DFT results

adsorbed CH₃CHO on Ru(0001) | r2SCAN+rVV10//rev-vdW-DF2 (remark: the same calculation in rev-vdW-DF2 missed its lab check on binding energies) | harmonic free energy of adsorption at 10 Pa and 200 °C -0.10 eV | harmonic free energy of adsorption at 10 Pa and 300 °C 0.18 eV | harmonic free energy of adsorption at 10 Pa and 400 °C 0.45 eV
CrB-type molybdenum monoboride | r2SCAN with spin–orbit coupling + Boltzmann transport (remark: the same calculation in r2SCAN missed its lab check) | a-axis phonon-limited resistivity at 673 K 42.5 uOhm cm | electron-phonon resistivity at 673 K along [010] 32.9 uOhm cm | c-axis phonon-limited resistivity at 673 K 27.5 uOhm cm | directionally averaged electron-phonon resistivity at 673 K 33.2 uOhm cm
NiSi (Pnma), Sn on Ni's site, rich limits set by the pure elements or spontaneous vacancies, ignoring other compounds | PBEsol on r2SCAN geometries (remark: not checked against measurements) | Sn impurity formation energy in the Ni-rich limit, referenced to bulk Sn 4.37 eV | Sn impurity formation energy in the Si-rich limit, referenced to bulk Sn 3.19 eV
amorphous ternary oxide containing indium and gallium in a mole ratio of 1 to 2, In atom (with a share of the trapped electrons; neighbours O at 2.01, 2.10 and 2.22 Å; nearest metal Ga at 2.49 Å; 2.19 Å from the defect) at an O vacancy (charge 0; the missing O was bonded to 1 In and 2 Ga; nearest metals Ga at 1.6 Å, Ga at 1.8 Å, In at 2.2 Å, Ga at 3.2 Å and Ga at 3.5 Å) | LAK ΔSCF on r2SCAN geometries (remark: not checked against measurements; a learned potential made the glass) | XPS chemical shift ΔE_b of the In 3d level relative to its mean in the defect-free film -0.32 eV
the aqueous conversion of [Cu(C2O4)2(H2O)]²⁻ (square pyramidal, doublet, ligand bound by 4 carboxyl O) to [Cu(C2O4)2(H2O)2]²⁻ (octahedral, doublet, ligand bound by 4 carboxyl O), balanced by liquid water; ligand, in any protonation state: oxalate | ωB97M-V/SMD//B3LYP-D4 with no outer waters (remark: not checked against measurements) | standard ΔG at 25 °C 25.9 kJ/mol
bond scission in CH₃OH* yielding CH₃O* + H* on hexagonal MoSi₂(101̄1) terminated by Si atoms | rev-vdW-DF2 (remark: this method missed its lab check) | intrinsic activation energy of the surface step, from the adsorbed reactant 0.37 eV | apparent activation barrier, referenced to the gas-phase reactant -0.26 eV
α-cristobalite SiO₂(101) slab with single (Q3) silanols at a coverage of 4.9 nm⁻², Br atom (bonded to B; accepting an H bond from O; one of 3 alike) of intact adsorbed BBr3, 0.61 nm⁻² coverage | HSE06 ΔSCF on r2SCAN+rVV10 geometries (remark: not checked against measurements) | ΔBE(Br 3d5/2) vs. Br bonded to B in BBr₃(g) -1.69 eV
amorphous ternary oxide containing indium and zinc in a mole ratio of 2 to 1, O atom (bonded to 3 In; 2.72 Å from the defect) at an O vacancy (charge 0; the missing O was bonded to 3 In and 1 Zn; nearest metals In at 1.7 Å, Zn at 1.8 Å, In at 2.2 Å, In at 3.0 Å and In at 3.3 Å) | r²SCAN (remark: such values missed their lab check; a learned potential made the glass; it may ionize in a larger cell) | C_Q (e²qQ/h) of ¹⁷O 3.32 MHz | quadrupolar asymmetry parameter η_Q 0.39